{"compound": "dissociation of adsorbed SiI into adsorbed I and Si on the Ni/Si-terminated NiSi(111) surface", "method": "RPBE//rev-vdW-DF2", "remark": "not checked against measurements", "reaction energy at infinite separation of the adsorbed species [eV]": -0.31}
{"compound": "the reaction SiH2SiH2* → 2 SiH2* on Si-terminated C49-TiSi2(021) (axes a < c < b)", "method": "rev-vdW-DF2", "remark": "not checked against measurements", "reaction energy at infinite separation of the adsorbed species [eV]": 0.49}
{"compound": "elementary step SiI2N(C(CH3)(NCH3))(CH3)* → SiIN(C(CH3)(NCH3))(CH3)* + I* on CoSi(100) with mixed Co/Si termination", "method": "rev-vdW-DF2", "remark": "not checked against measurements; an adsorbate has partly split; close to its periodic image, so may depend on the cell's size", "reaction energy at infinite separation of the adsorbed species [eV]": -0.31}
{"compound": "silicon (100)-(2×1) with a single hydrogen on each dimer atom", "system": "etch step (*Ge)2(*SiH)SiH + H(g) → (*Ge)2SiH2 + *SiH• (H• breaking the Si-Si dimer bond; Ge in place of two of the site's Si neighbours), simulation cell with a 1.18 nm² cross-section parallel to the surface", "method": "rev-vdW-DF2//r²SCAN+rVV10", "remark": "not checked against measurements", "energy of the product relative to the separated reactants [eV]": -1.36}
{"compound": "a-HfO2 with an OH site density of 6.7 sites/nm²", "system": "reaction Hf(NEtMe)4 → HfC12H32N4(H)* (in which the surface's O-H bond parts, with what it took from the surface in brackets; Hf(NEtMe)4 = tetrakis(ethylmethylamido)hafnium) at a full inhibitor layer of (dimethylamino)trimethylsilane (bound by SiMe3(NMe2) + H* → SiC3H9* + C2H7N; 2.5 per nm²), cell footprint 1.19 nm²", "method": "rev-vdW-DF2//r²SCAN+rVV10", "remark": "not checked against measurements; a product has no bond to the surface, and might desorb; one patch of a glass that a learned potential made", "ΔE, separated reactants → adsorbed products [eV]": -0.38}
{"compound": "amorphous Al2O3 with 7.2 OH per nm²", "system": "reaction Mo(cht)(CO)3 → Mo(cht)(CO)2* + CO (Mo(cht)(CO)3 = tricarbonyl(cycloheptatriene)molybdenum) at a full inhibitor layer of (dimethylamino)trimethylsilane (bound by SiMe3(NMe2) + H* → SiC3H9* + C2H7N; 2.7 per nm²), less one molecule per cell,, 1.11 nm² cell", "method": "optB88-vdW//r²SCAN+rVV10", "remark": "not checked against measurements; one patch of a glass that a learned potential made; the slab has a lower form", "ΔE, separated reactants → adsorbed products [eV]": -0.39, "net reaction energy with reactants and products at infinite separation [eV]": 0.00}
{"compound": "step from cyclo[C(CHCH3)CHCHCHCHCH]* and O* (initial state) to cyclo[C(CHCH2)CHCHCHCHCH]* and OH* (final state) on the Ru(10-11) facet", "method": "rev-vdW-DF2", "remark": "not checked against measurements", "reaction energy at infinite separation of the adsorbed species [eV]": 0.04}
{"compound": "surface step Al(CH3)3I* + TiI3* → Al(CH3)2I* + Ti(CH3)I3* on the aluminum-terminated (110) face of Al3Ti", "method": "r²SCAN+rVV10//rev-vdW-DF2", "remark": "this method puts whole depositions too far uphill; an adsorbate has partly split; may include the slab's own magnetism", "reaction energy at infinite separation of the adsorbed species [eV]": -0.55}